crystal, symmetry, system, theory, remark, result, experiment
B2 CoSi, -, "cobalt-site gold (Au_Co), Au doping level: 3.7%", r²SCAN, -, DOS near EF (about ±0.4 eV) 0.510 states/eV per atom; spin polarization near the Fermi level -60.95 %; total spin magnetic moment of the cell 22.76 μB; maximum local spin moment 0.975 μB, -
UO2, Fm-3m, -, GGA-PBEsol, -, cell parameter a 5.356 angstrom, a = 5.47 Å (cubic)
Ba2 F1 In1 O3(1 0 0) surface, P4/nmm, t_film = 4.2 Å, sX-LDA, -, "computed direct gap Eg,dir 2.929 eV", -
Ag3 Au1 Y2(1 1 0) surface, P4mm, t_film = 5.2 Å, HSE06, -, computed electronic band gap 0.00 eV, -
Cr1 W1(1 1 0) surface, Pm-3m, t_film = 4.2 Å, HSE12, -, DOS near EF (about ±0.2 eV) 0.726 states/eV per atom, -
KPbF2Br, Cmcm, "(100) surface, 11.9 Å film", HISS, -, "computed direct gap Eg,dir 5.479 eV", -
K2NiF4-type Ca2SiO4, I4/mmm, "Cu substituting for Ca, 1 in 10", B3PW91, -, computed largest eigenvalue gap in the neighborhood of the Fermi level 3.603 eV; computed gap between the highest occupied and lowest unoccupied levels 2.439 eV; total spin magnetic moment of the cell 1 μB; maximum local spin moment 0.658 μB, -
Co3 Mn4 Ni1, I4/mmm, -, GGA-PBEsol, -, "elastic tensor component C13 151.4 GPa; elastic tensor component C33 309.9 GPa; elastic tensor component C44 128.1 GPa; maximum local spin moment 2.972 μB; Poisson's ratio (Voigt–Reuss–Hill average) 0.280; speed of sound (longitudinal, polycrystalline) 6.448 km/s", -
Re1 S5 Se1 Ta2, Cm, -, rVV10, -, DOS near EF (about ±0.2 eV) 0.411 states/eV per atom; GH 31.90 GPa; E_Hill 80.04 GPa; Poisson's ratio (Voigt–Reuss–Hill average) 0.255, -
C1 P1 Sb2 Ti4, P-3m1, "neutral interstitial oxygen atom (O_i), 32-atom simulation cell, with respect to the elemental phases", TPSS, doubtful: it includes the strain energy of another functional's geometry, energy of formation -1.03 eV, -
Ge1 O4 Sr2(0 1 0) surface, Fddd, t_film = 7.8 Å, HISS, -, computed electronic band gap 4.73 eV, -
B2 AgCd, -, -, LDA, -, DOS near EF (about ±0.2 eV) 0.246 states/eV per atom; average vF 15.43 10⁵ m/s, -
Ba3Ir4Ge4, I-42m, "Ru substituting for Ir, 1 in 12", rMS-RPBEl, doubtful: it includes the strain energy of another functional's geometry, ΔE_sub 0.51 eV, -
Bi4 Ca2 Sn1, I4/mmm, "neutral bismuth vacancy (V_Bi), 28 atoms per supercell", r²SCAN, -, DOS near EF (about ±0.4 eV) 0.451 states/eV per atom, -
Al4 As3 In1 Sb2(0 1 0) surface, Imm2, t_film = 8.4 Å, GGA-PBEsol, -, surface formation energy 0.65 J m⁻², -
Ge2 O8 Ti1 Zr1, P2, "neutral germanium vacancy (V_Ge) (site 2 of 2), 24 atoms per supercell", GGA-PBEsol, -, computed largest eigenvalue gap in the neighborhood of the Fermi level 2.261 eV; computed gap between the highest occupied and lowest unoccupied levels 0.000 eV, -